Calculated properties

RbZr2OTe2 [P-3m1]
functional: r2SCAN+rVV10
γ (most stable face and termination): 0.11 J m⁻²

barium lead fluoride (BaPb2F6) [Pnma]
functional: r2SCAN+U
incompressibility: 53 GPa

MoBTe3 [P-3m1], start: r²SCAN
functional: GW (G0W0 from r2SCAN)
computed VBM–CBM gap: 1.23 eV

sodium calcium bismuth oxide (Na3CaBiO5) [C2/m]
functional: HSE06
computed VBM–CBM gap: 3.05 eV

LaNb3O9 [Pnma], (101) surface
functional: r²SCAN
surface energy per unit area: 1.00 J m⁻²

calcium molybdenum fluoride (CaMo2F14) [R-3]
functional: r2SCAN+U+rVV10
formation energy from the elements: -2.83 eV per atom

VO2F·H2O [P21]
functional: r2SCAN+rVV10
formation energy from the elements: -1.99 eV per atom

dysprosium fluorosulfide [P4/nmm]
functional: r²SCAN
formation energy from the elements: -3.38 eV per atom

CaZnF4 [I41/a], ion: Mn2+, site: Ca
functional: r2SCAN+U, scaled to measurement
photoluminescence (PL) emission energy of divalent manganese from r2SCAN with a Hubbard U correction: 2.57 eV

scandium indium hafnium oxide (ScInHfO5) [Pnma], (011) surface plane
functional: r²SCAN
surface energy per unit area: 0.64 J m⁻²

Pt2IrZrSc2Sb3 [Imm2]
functional: HSE06
magnetic moment: 0.00 μB/atom

intermetallic Ta9W6TlIn2 [Pmmn]
functional: r²SCAN
magnetic moment: 0.00 μB/atom

intermetallic MgHfPtZn [F-43m]
functional: r²SCAN
formation energy from the elements: -0.68 eV per atom

intermetallic NiIr2Pt6 (031) surface [Immm], slab: large
functional: r²SCAN
H adsorption energy (r2SCAN): -0.70 eV
O adsorption energy (r2SCAN): 0.45 eV
r²SCAN adsorption energy difference ΔE_H* − ΔE_O*: -1.15 eV

cobalt(III) oxide [Pbcn]
functional: r²SCAN
magnetic moment: 0.00 μB/atom

titanium niobium molybdenum oxide (TiNb2MoO10) [P2/m]
functional: rev-vdW-DF2
crystallographic density D_x: 4.25 g/cm³

rhodium gallium arsenide (Rh3GaAs2) [Pnma]
functional: r2SCAN+rVV10
G: 79 GPa
E: 208 GPa

tantalum vanadium oxide (TaV2O6) [P4_2/mnm]
functional: r2SCAN+U
formation energy from the elements: -2.79 eV per atom

lithium rhenium nitride (LiReN2) [P6_3/mmc]
functional: r²SCAN
G: 134 GPa
E: 328 GPa

lanthanum gallium aluminum oxide (La2GaAlO6) [R-3]
functional: DD-RSH-CAM with spin-orbit coupling
computed VBM–CBM gap: 6.78 eV

vanadium cadmium carbide (V4Cd2C3) [R-3m], NM calculation
functional: r²SCAN
cell volume per atom: 12.0 Å3/atom

gadolinium bismuth oxide (Gd8Bi2O15) [P-3m1]
functional: r²SCAN
G: 41 GPa
E: 113 GPa

Zr6RuSb2 [P-62m], neutral Zr vacancy
functional: r²SCAN
vacancy-induced change in total magnetic moment: 0.00 μ_B

copper germanate [C2/m]
functional: r2SCAN+U+rVV10
crystallographic density D_x: 5.40 g/cm³
E_hull (compound itself excluded from the hull): 51 meV per atom
experiment: CuGeO3 (Pmma): density = 5.11 g/cm³